- Ru(0001) with 1 ML of H in fcc sites, surface Ru atom (bonded to 2 H and 9 Ru, and to O of the adsorbate; level with the adsorbate-free surface's top heavy atom; one of 2 alike) beside intact adsorbed O3, adsorbed at a surface density of 0.99 × 10¹⁴ per cm²: r²SCAN on r²SCAN+rVV10 geometries (remark: at best metastable, as a reacted form is lower; a bond of the surface opens) initial-state Bader charge of Ru (no core hole) 0.26 e, Bader charge of Ru with the core hole (hole charge included) -0.06 e, initial-state Ru 3d5/2 CLS range over like atoms (max − min) 0.23 eV
- SiMe4 adsorbed on amorphous InGaZnO4 with 6.9 OH per nm², coverage 0.86 per nm², intact: RPBE-D3//r²SCAN+rVV10 (remark: not checked against measurements; one small patch, and a learned potential made the glass; the surface is metastable, as it has a lower form) Ead (negative values indicate attraction to the surface) -0.64 eV
- initially clean Al(100) after adsorption of 25.1 H atoms per nm², simulation cell with a 1.27 nm² cross-section parallel to the surface: r²SCAN+rVV10 (remark: a rebuilt layer, which a real surface needn't reach; from a provisional projection) average H–Al ICOHP of added H bonded to 2 Al -3.29 eV, mean ICOBI per H–Al bond, added H with 2 Al neighbors 0.40
- wurtzite GaN (P63mc), vacancy of Ga next to interstitial F, charge -1, spin 1/2, about C1 symmetry, nucleus: Ga with 4 N at 1.94 to 1.95 Å, 4.69 Å from the atom with the most spin: r²SCAN on HSE06 geometries ⁶⁹Ga quadrupole coupling constant 2.53 MHz, Voronoi atomic spin population ρ 0.003 electrons
- antipolar Pbca phase of Hf₀.₅Zr₀.₅O₂ with Y substituted on 12.5% of the cation sites and 3.12% of the O sites vacant for charge compensation, fully relaxed, single Hf₁₄Zr₁₄Y₄O₆₂ SQS: r²SCAN+rVV10 (remark: not checked against measurements) theoretical energy band gap (counting any defect levels) 4.2 eV
- (101)[010] symmetric tilt grain boundary in C11b WSi2, 24-site bicrystal supercell, smallest width 3.2 Å, 12 Å between boundaries, stretched along the boundary normal at 0 K with lateral dimensions fixed, 450 eV energy cutoff: r2SCAN (remark: not checked against measurements; usually a few % past an instability) theoretical tensile strength (peak normal stress) 41.2 GPa
- tetragonal (P42/nmc) ZrO2 with Y on 3.12% of the cation sites and Ta on 3.12% of the cation sites, stress-free, one quasi-random Zr30YTaO64 cell: PBEsol (remark: the same calculation in r2SCAN+rVV10 missed its lab check) total energy difference with respect to the polar Pca2_1 polymorph 23.7 meV per formula unit
- gaseous CoCl, name: cobalt monochloride: ωB97X-D3(BJ) Hirshfeld charge q(Co) 0.31 e, Hirshfeld charge q(Cl) -0.31 e, Hirshfeld spin population ρ_spin(Co) 1.94, Hirshfeld spin population ρ_spin(Cl) 0.06
- gas-phase DI channel e⁻ + H₂O → 2e⁻ + OH⁺ + H: ωB97M-V//ωB97X-D3(BJ) (remark: not checked against measurements) thermochemical threshold at 0 K 17.97 eV
- amorphous In-Ga-Zn-O (In:Ga:Zn = 1:1:2), In atom (bonded to 5 O at 2.05 to 2.26 Å), pristine, quenched model 6: r²SCAN with semicore states (remark: such values missed their lab check, which had only other elements; a learned potential made the glass) ¹¹⁵In quadrupole coupling C_Q (eQV_zz/h) -202 MHz
- reaction VBr(g) → V(g) + Br(g): ωB97M-V//ωB97X-D3(BJ) (remark: not checked against measurements; includes a large, rough spin-orbit shift; a ground state's spin is unsure) bond cleavage energy at 0 K 3.59 eV
- fcc Rh(100) with a flat, clean surface, 116 Å² surface cell: LAK + Boltzmann transport (remark: the same calculation in r2SCAN missed its lab check) 1 - p (0 for a specular surface) 0.440, resistivity increase due to surface scattering times film thickness, per surface, for thick films 2.90 μΩ cm nm, pre-relaxation diffuseness 1 - p of electron scattering (0 if perfectly specular) 0.469, resistivity size-effect coefficient per surface, Δρ × t, thick-film limit, diffuse limit (p = 0) 6.60 μΩ cm nm
- YAl3N4 (Cm), Mg on Y's site, an ordered alloy: r²SCAN with HSE06 band edges (remark: such peaks were too low in GaN; this method missed its lab check on levels) emission maximum assuming radiative electron capture by a center of charge 0 1.86 eV
- P2O5-SiO2 glass with an atomic ratio Si:P of 8:1 (model composition Si₃₂P₄O₇₄), reaction Si-O + HBr → Si-Br + H-O of one molecule with one Si-O bond, for one representative 1.62 Å Si–O bond, attacked Si coordinated by 4 O, leaving O by 2 Si, Si–O–Si angle 148°: r²SCAN+rVV10 (remark: barely checked against measurements; the glass is a bond-switching model; probably about 0.2 eV too low, to judge by coupled cluster on molecules) saddle-point energy (isolated molecule + pristine glass taken as zero) 1.87 eV, Ea (from the molecule's lowest state next to the bond) 0.93 eV
- gas-phase ligand exchange BCl3 + Al(N(CH3)2)3 → BCl2N(CH3)2 + Al(N(CH3)2)2Cl: PBE0-D3(BJ)//ωB97X-D3(BJ) (remark: not checked against measurements) enthalpy change of the reaction at 298 K -149.3 kJ mol⁻¹
- quartz (SiO₂) (P3₂21), boron atom occupying a silicon lattice site next to a phosphorus atom occupying a silicon lattice site, lowest-energy structure taken separately for each charge: HSEsol (remark: not checked against measurements) defect relaxation volume for q = 0 -16.6 Å3, slope of the defect formation energy versus biaxial strain in the (001) plane (tensile positive) for charge state 0 62 meV/%, dE_f/dε for uniaxial stress ∥ [100] (ε > 0 in tension, q = 0, min. over orientations) 22 meV/%, rate of change of the formation energy with uniaxial-stress tensile strain along [100], q = 0, highest value over orientations 35 meV/%